{"formula": "bare Ru(0001) versus amorphous Si3N4 with 4.3 NH2 and 4.3 NH per nm²", "case": "initial uptake of bis(ethylcyclopentadienyl)ruthenium after the inhibitor butanal (100 Pa; a layer with a one-molecule gap in each cell wherever it stays), precursor at 10 Pa", "xc": "transition-state theory on optB88-vdW//r2SCAN+rVV10 (no better than guessing on published processes)", "remark": "r2SCAN+rVV10 missed its lab check on sticking probabilities; first steps on ideal surfaces, not a film's selectivity; one patch of a glass that a learned potential made; the slab has a lower form; this approach missed its lab check on selectivity; uptake on Ru(0001) may be too high; uptake on Si3N4 is rough", "lg of the substrate-to-substrate uptake rate ratio, Ru(0001) divided by Si3N4, T = 150 °C": 20.4, "lg of the substrate-to-substrate uptake rate ratio, Ru(0001) divided by Si3N4, T = 250 °C": 17.5, "lg of the substrate-to-substrate uptake rate ratio, Ru(0001) divided by Si3N4, T = 350 °C": 15.2}